Task: estimate the rSCAN result for the h-BN-type MgO(10-10) surface (film thickness 9.1 Å) (remark: doubtful: it includes the strain energy of another functional's geometry).
Answer: surface energy 1.24 J/m²
Measurements on MgO (Fm-3m) find a mean surface energy of 1 J/m² (298 K, in vacuum or inert gas).

Task: estimate the GGA-PBE result for the TiTaN(1 0 0) surface (Cmmm) (film thickness 10.5 Å).
Answer: surface energy 2.26 J/m²

Task: estimate the MACE-MPA-0 (machine-learned potential) result for the Sc<sub>2</sub>PtLi(1 1 0) surface (Fm-3m) (film thickness 4.7 Å).
Answer: surface energy 0.98 J/m²

Q: What does WC give for the ScVSi<sub>2</sub>(1 0 0) surface (Pmn2<sub>1</sub>) (film thickness 3.6 Å) (remark: doubtful: it includes the strain energy of another functional's geometry)?
A: The surface energy is 1.97 J/m².

Task: estimate the MACE-MPA-0 (machine-learned potential) result for the Li<sub>2</sub>CuO<sub>2</sub>(0 1 0) surface (Immm) (film thickness 5.5 Å).
Answer: surface energy 0.67 J/m²

Q: What does LDA give for the (100) surface of Mn2FeSn (Ama2) (8.6 Å film) (remark: doubtful: it includes the strain energy of another functional's geometry)?
A: The surface energy is 1.89 J/m².

Task: estimate the PET-OMat-S (machine-learned potential) result for a (010)-oriented Al2GaInP4 surface (#8) (t_film = 7.9 Å).
Answer: surface energy 0.75 J/m²

Task: estimate the GGA-PBEsol result for the In<sub>2</sub>CS(11-20) surface (R3m) (film thickness 7.6 Å).
Answer: surface energy 0.86 J/m²

Q: What does MACE-MPA-0 (machine-learned potential) give for the CaLaAlO<sub>4</sub>(1 0 0) surface (I4mm) (film thickness 3.7 Å)?
A: The surface energy is 1.03 J/m².

Q: What does GGA-PBE give for the PtCo<sub>2</sub>Si<sub>6</sub>(0 0 1) surface (Immm) (film thickness 5.7 Å) (remark: doubtful: it includes the strain energy of another functional's geometry)?
A: The surface energy is 1.68 J/m².

Q: What does PET-MAD-S 1.6 (machine-learned potential) give for the (11-20) surface of WC-type TaC (P-6m2) (7.6 Å film)?
A: The surface energy is 2.83 J/m².
Experimentally, TaC (phase not stated) has a mean surface energy of 1.29 J/m² (1373 K).

Q: What does PET-OMat-S (machine-learned potential) give for the AsBrCd2 (11-20) surface (P3m1, no. 156) (t_film = 6.7 Å)?
A: The surface energy is 0.15 J/m².

Q: What does LDA give for the AuAgSn<sub>2</sub>(10-10) surface (P-3m1) (film thickness 14.9 Å)?
A: The surface energy is 0.84 J/m².

Task: estimate the LDA result for the monoclinic HfO<sub>2</sub>(0 0 1) surface (film thickness 10.6 Å) (remark: doubtful: it includes the strain energy of another functional's geometry).
Answer: surface energy 2.26 J/m²

Task: estimate the RPBE+D3 result for the wurtzite GaP(11-20) surface (P6<sub>3</sub>mc) (film thickness 11.5 Å) (remark: doubtful: it includes the strain energy of another functional's geometry).
Answer: surface energy 0.85 J/m²
Experimentally, GaP (F-43m) has a surface energy of 2 J/m² (single crystal, (111) face, indentation bend fracture).

Task: estimate the GGA-PBEsol result for the ordered AlAs<sub>0.8</sub>Sb<sub>0.2</sub>(11-20) surface (R3m) (film thickness 4.1 Å).
Answer: surface energy 0.61 J/m²